DFT results

r2SCAN+rVV10 gives a freestanding ZnO thin film with (100) surfaces and 6 cation layers derived from the Fm-3m rocksalt structure (bare) (remark: not checked against measurements) a mean bond distance from surface O to its 5 nearest-neighbor cations of 2.13 Å and a mean Bader charge of 5-coordinate oxygen at the surface of -1.29 e.

r2SCAN+rVV10 predicts that a freestanding MgO thin film with (100) surfaces and 9 cation layers derived from the Fm-3m rocksalt structure (bare) (remark: not checked against measurements) has a mean bond distance from surface O to its 5 nearest-neighbor cations of 2.10 Å and a mean Bader charge of 5-coordinate oxygen at the surface of -1.68 e.